Calculated properties

K4Sr(CN2)3 (Im-3m, No. 229) | DFT (r2SCAN) | calculated smallest valence-to-conduction band separation at the same k-point 4.28 eV
Sr2Ca2Mn3TiO12 (Pm, No. 6) | hybrid DFT (HSE06) | calculated smallest valence-to-conduction band separation at the same k-point 2.10 eV